An As–P defect pair (As_Si–P_Si) in α-quartz SiO₂ in P3₂21, trigonal was studied in hybrid DFT (HSE06) (remark: the host may rearrange around As_Si–P_Si(0)), where its pairing energy (positive = bound) for As_Si¹⁻ + P_Si¹⁺ ⇌ (As_Si-P_Si)⁰ equals 1.94 eV.
the (010) GeO₂ surface in Pna2₁, orthorhombic (O termination above Ge, O and O, from the bulk band edges) was studied in DFT (r2SCAN), where its ionisation energy equals 10.2 eV.
In vacancy in Ag2ScInO4 in P-3m1 was studied in r2SCAN with HSE06 band edges (remark: further charges may be stable), where its 300 K emission peak width (FWHM) for capture of a CBM electron by the -2 charge state equals 0.41 eV.
Within r2SCAN with HSE06 band edges, Br on Se's site in marcasite-type FeSe2 in Pnnm (in the growth that favours it most) is found to have an E_form (E_F at midgap) of 2.19 eV.
A S–Sc defect pair (S_O–Sc_Hf) in monoclinic HfO₂ in P2₁/c, monoclinic was studied in hybrid DFT (HSE06) (remark: a level of S_O–Sc_Hf may be missing; shallow levels aren't counted), where its q_min (most negative stable charge) equals -1 e.
Within r2SCAN+U, the random-alloy phase of Sr₂V₀.₆₂₅Sn₀.₃₇₅O₄ in I4/mmm, tetragonal is found to have a ΔE_f of -2.9 eV/atom.
Si vacancy in Mg3Al2Si3O12 in Ia-3d was studied in r2SCAN with HSE06 band edges (remark: further charges may be stable), where its number of unpaired electrons in the +2 charge state equals 0.00, its number of unpaired electrons in the +1 charge state equals 1, its number of unpaired electrons in the 0 charge state equals 0.00, its number of unpaired electrons in the -2 charge state equals 2, its number of unpaired electrons in the -3 charge state equals 1 and its number of unpaired electrons in the -4 charge state equals 0.00.
Within DFT (r2SCAN), the (110) In₃RhBa surface in Cmmm, orthorhombic (half a layer of In termination above In and Ba) is found to have an E_surf of 0.8 J m-2.
Within hybrid DFT (HSE06), a F-on-O substitution (F_O) in NbCuO₃ in P2₁/c, monoclinic (reduced coordinates (0.25, 0.62, 0.01), position 4e) (remark: further charges may be stable) is found to have a (1+/0) charge transition level above the VBM of 1.82 eV and a (1+/0) charge transition level below the CBM of 0.00 eV.
H in an interstitial position (Hᵢ) in Nb₃Bi₇O₁₈ in P1, triclinic was studied in DD-RSH-CAM, where its (1+/0) charge transition level above the VBM equals 3.33 eV, its (1+/0) charge transition level below the CBM equals 0.50 eV, its (0/1-) charge transition level above the VBM equals 3.49 eV and its (0/1-) charge transition level below the CBM equals 0.35 eV.
A P-on-Si substitution (P_Si) in Zn₂BaSi₂O₇ in Cmcm, orthorhombic was studied in r2SCAN with HSE06 band edges, where its (1+/1-) charge transition level above the VBM equals 4.88 eV and its (1+/1-) charge transition level below the CBM equals 0.38 eV.
A B–vacancy defect pair (B_C–V_Si) in 3C-SiC was studied in hybrid DFT (HSE06) (remark: B_C–v_Si(0) can rearrange into a lower defect; v_Si can rearrange into a lower defect), where its pairing energy (positive = bound) for E_F = E_v + E_g/2 equals 1.48 eV and its pairing energy (positive = bound) for neutral pair from neutral constituents equals 1.93 eV.
Within hybrid DFT (HSE06), the (001) Ag₃RhP₂O₈ surface in C2/m, monoclinic (half a layer of Ag termination above O, from the bulk band edges) is found to have an EA of 3.1 eV.
The (001) surface of Tl4Ta2S11 in P-1 (ending in S over Tl, from the bulk band edges) was studied in r2SCAN+rVV10, where its ionisation energy equals 5.2 eV.
Within DFT (r2SCAN), the (100) surface of Ca2Nb2O7 in P21 (ending in half a plane of O over Nb, from the bulk band edges) is found to have an EA of 3.1 eV.
Within DFT (r2SCAN), the (101) CdHg₂ surface in I4/mmm, tetragonal (Hg termination above Cd) is found to have a workfunction of 4.2 eV.